DFT results

| crystal | space group | method | remark | result |
|---|---|---|---|---|
| Fe₃SrO₅ | No. 63 | r²SCAN+U | - | heat of formation -1.98 eV atom⁻¹ |
| NbYRa₂O₆ | No. 225 | DFT-r2SCAN | - | average volume per atom 15.6 Å3/atom |
| Cs2RuCl4F2 | I4/mmm | r²SCAN+rVV10 | the magnetic order is undecided | net spin moment 0.00 μ_B/atom |
| Nd₃HO₄ | No. 51 | DFT-HSE06 | 4f levels left out | calculated direct band gap 3.52 eV |